Computed values

r2SCAN+D3(BJ)-ATM predicts that zinc metasilicate (0 1 0) (Pnc2) (14.4 Å thin film) has a surface energy of 1.11 J/m2.
r2SCAN gives intermetallic BaCaZn (1 1 0) (P4/mmm) (8.2 Å thin film) a surface energy of 0.46 J/m2.
HSE06 gives trihafnium tetranitride (10-11) (R-3m) (14.6 Å thin film) a surface energy of 1.00 J/m2.
HSE06 gives the (11-20) surface of BaRhCu2 (R-3m) (6.4 Å film) (remark: doubtful: it includes the strain energy of another functional's geometry) a surface energy of 1.01 J/m2.
LDA gives intermetallic MoCo3Al2 (1 0 1) (P4/mmm) (5.2 Å thin film) (remark: doubtful: it includes the strain energy of another functional's geometry) a surface energy of 3.14 J/m2.
PBEsol gives the (0 1 0) surface plane of yttrium hafnium phosphide Y5HfP6 (C2/m) (17.6 Å thin film) a surface energy of 1.58 J/m2.
PBEsol gives intermetallic La3Zn2 (0 0 1) (I4/mmm) (9.5 Å thin film) a surface energy of 0.76 J/m2.
HSEsol gives intermetallic AuZn5 (0 1 0) (P2_1/m) (12.0 Å thin film) (remark: doubtful: it includes the strain energy of another functional's geometry) a surface energy of 1.14 J/m2.
PET-OMAD-S (machine-learned potential) predicts that intermetallic Mg5TiIr6 (0 0 1) (Immm) (19.5 Å thin film) has a surface energy of 1.80 J/m2.
HSE06 predicts that intermetallic La9Ga4 (1 0 1) (I4/m) (14.0 Å thin film) (remark: doubtful: it includes the strain energy of another functional's geometry) has a surface energy of 0.91 J/m2.
PET-OMAD-S+D3(BJ) (machine-learned potential) gives ZnCd3S3Te (11-20) (P3m1) (6.2 Å thin film) a surface energy of 0.49 J/m2.
EAM (force field) gives intermetallic Ta2Co (1 0 0) (I4/mcm) (12.1 Å thin film) a surface energy of 2.42 J/m2.
PBEsol predicts that the (1 0 0) surface plane of hafnium zirconium nitride Hf2ZrN (Cmmm) (7.2 Å thin film) has a surface energy of 1.97 J/m2.
PBEsol gives Ba4SbTe2Cl (1 0 0) (I4/mmm) (10.3 Å thin film) a surface energy of 0.30 J/m2.
r2SCAN predicts that the (100) surface of Ba2Sr6Ca (C2/m) (6.2 Å film) has a surface energy of 0.43 J/m2.
LDA predicts that the (1 0 0) surface plane of potassium gold telluride KAuTe2 (P4/mbm) (4.0 Å thin film) (remark: doubtful: it includes the strain energy of another functional's geometry) has a surface energy of 0.23 J/m2.